Calculations on the FePt<sub>2</sub> (001) surface in I4/mmm, No. 139 (thickness t = 5.7 Å) with HSE12s yield a near-Fermi-level density of states (DOS, window half-width ≈ 0.2 eV) of 0.373 states/eV per atom, a DOS spin polarization near E<sub>F</sub> of -21.81 % and a maximum site-projected spin moment of 3.691 Bohr magnetons.

With r²SCAN, we obtain for Ni on the Co site (Ni<sub>Co</sub>) (site 2 of 2) in TaMoCo<sub>4</sub>Pt<sub>2</sub> in Amm2, No. 38 (1 in every 16 substituted) (remark: doubtful) a near-Fermi-level density of states (DOS, window half-width ≈ 0.4 eV) of 0.579 states/eV per atom, a DOS spin polarization near E<sub>F</sub> of 7.87 %, a net spin magnetisation per cell of 15.31 Bohr magnetons and a maximum site-projected spin moment of 1.377 Bohr magnetons.

With SevenNet-l3i5 (machine-learned potential), we obtain for Ni on the Si site (Ni<sub>Si</sub>) (4-fold site) in ScPt<sub>2</sub>Si<sub>2</sub> in P4/nmm, No. 129 (1 in every 16 substituted) a substitutional energy of 0.3 eV.

Calculations on Ag on the Au site (Ag<sub>Au</sub>) (site 2 of 2) in Au<sub>3</sub>Cu in Pmmn, No. 59 (1 in every 24 substituted) with PBEsol yield a near-Fermi-level density of states (DOS, window half-width ≈ 0.4 eV) of 0.296 states/eV per atom.